Within r²SCAN, Nb12Si11B (space group Amm2) is found to have a density of 6.61 g/cm³, an energy above competing phases of 68 meV/atom, a cohesive energy of 6.21 eV/atom and a states at Fermi level of 0.45 per eV per atom.

LiSr2CuAs2 (space group P-6m2) was studied in r²SCAN+rVV10, where its density equals 4.85 g/cm³, its energy above competing phases equals 16 meV/atom and its cohesive energy equals 3.69 eV/atom.

Co₄Sc₃GaCr₄O₁₆ (space group P2, No. 3) was studied in r²SCAN, where its density equals 4.96 g/cm³, its energy above competing phases equals 35 meV/atom and its cohesive energy equals 5.75 eV/atom.

ZrCu4Si2 (space group P42/mnm) was studied in r²SCAN, where its density equals 7.10 g/cm³, its energy above competing phases equals -24 meV/atom, its cohesive energy equals 4.76 eV/atom and its states at Fermi level equals 0.33 per eV per atom.

Within r²SCAN+rVV10, skutterudite iridium triantimonide is found to have a density of 9.23 g/cm³, an energy above competing phases of -64 meV/atom and a cohesive energy of 4.38 eV/atom. Experimentally, IrSb3 (Im-3) has a density of 9.35 g/cm³ (skutterudite, 298 K, X-ray density).

Within r²SCAN, Tl₂Ti₂O₅ (space group C2/m, No. 12) is found to have a density of 6.65 g/cm³, an energy above competing phases of 38 meV/atom and a cohesive energy of 5.54 eV/atom.

hexagonal Sb2Te (space group P-3m1) was studied in r²SCAN+D4, where its density equals 6.41 g/cm³, its energy above competing phases equals 7 meV/atom and its states at Fermi level equals 0.05 per eV per atom.

Se₁₀O₁₉ (space group Pmc2₁, No. 26) was studied in r²SCAN+rVV10, where its density equals 4.22 g/cm³ and its cohesive energy equals 3.50 eV/atom.

TlNi₂GeO₃(AsO₄) (space group P31c, No. 159) was studied in r²SCAN+U+rVV10, where its density equals 6.32 g/cm³ and its energy above competing phases equals 66 meV/atom.

Within r²SCAN, GdHf₆NbO₁₆ (space group P1, No. 1) is found to have a density of 9.17 g/cm³, an energy above competing phases of 39 meV/atom and a cohesive energy of 7.59 eV/atom.

Within r²SCAN, KY2AuO5 (space group P4/mbm) is found to have a density of 6.55 g/cm³, an energy above competing phases of 53 meV/atom and a cohesive energy of 5.45 eV/atom.

Within r²SCAN, K₂Ni₃S₄ (space group Fmmm, No. 69) is found to have a density of 3.38 g/cm³, an energy above competing phases of -61 meV/atom and a cohesive energy of 3.92 eV/atom.

calcium silicon nitride (CaSiN₂) (space group I-42d, No. 122) was studied in r²SCAN, where its density equals 3.34 g/cm³, its energy above competing phases equals 17 meV/atom and its cohesive energy equals 5.51 eV/atom.

Within r²SCAN, Hf₂Zr₃Ge₅ (space group Pnma, No. 62) is found to have a density of 8.90 g/cm³, an energy above competing phases of 12 meV/atom, a cohesive energy of 5.72 eV/atom and a states at Fermi level of 0.16 per eV per atom.

thallium(I) metaborate (TlBO₂) (space group R-3c, No. 167) was studied in r²SCAN, where its density equals 6.55 g/cm³, its energy above competing phases equals 41 meV/atom and its cohesive energy equals 5.42 eV/atom.

Na₂Hf₂As₂O (space group I4/mmm, No. 139) was studied in r²SCAN, where its density equals 6.67 g/cm³, its energy above competing phases equals 97 meV/atom, its cohesive energy equals 4.74 eV/atom and its states at Fermi level equals 0.36 per eV per atom.

Within r²SCAN, Lu₃Y₃Ni₂ (space group Amm2, No. 38) is found to have a density of 7.43 g/cm³, a cohesive energy of 4.52 eV/atom and a states at Fermi level of 0.959 per eV per atom.

Within r²SCAN+rVV10, silver gallium ditelluride (AgGaTe₂) (space group P-4m2, No. 115) is found to have a density of 5.95 g/cm³, an energy above competing phases of 32 meV/atom and a cohesive energy of 3.07 eV/atom. Experimentally, AgGaTe2 (I-42d) has a cohesive energy of 2.81 eV per atom (mass spectrometry). Experimentally, AgGaTe2 (chalcopyrite, I-42d) has a density of 6.05 g/cm³ (X-ray).

Within r²SCAN, W₄Si₈N₁₆F (space group P-6m2, No. 187) is found to have a density of 6.48 g/cm³, an energy above competing phases of 68 meV/atom, a cohesive energy of 6.18 eV/atom and a states at Fermi level of 0.09 per eV per atom.

Ba4CaO4 (space group I4/m) was studied in r²SCAN, where its density equals 5.31 g/cm³, its energy above competing phases equals 159 meV/atom, its cohesive energy equals 4.80 eV/atom and its states at Fermi level equals 0.34 per eV per atom.

Sr₂GeAs₂TeO₁₂ (space group C2/m, No. 12) was studied in HSE06, where its density equals 5.11 g/cm³ and its energy above competing phases equals 19 meV/atom.

Within PBEsol, LaRuOsSi₂ (space group I-4m2, No. 119) is found to have a density of 9.26 g/cm³, an energy above competing phases of -2 meV/atom and a states at Fermi level of 0.45 per eV per atom.

FeCoAlGe (space group F-43m, No. 216) was studied in r²SCAN, where its density equals 7.72 g/cm³, its energy above competing phases equals 160 meV/atom, its cohesive energy equals 4.35 eV/atom and its states at Fermi level equals 0.19 per eV per atom.

KSrSc₆Au₈Ge₈ (space group P3m1, No. 156) was studied in r²SCAN, where its density equals 8.60 g/cm³, its energy above competing phases equals 9 meV/atom, its cohesive energy equals 4.27 eV/atom and its states at Fermi level equals 0.16 per eV per atom.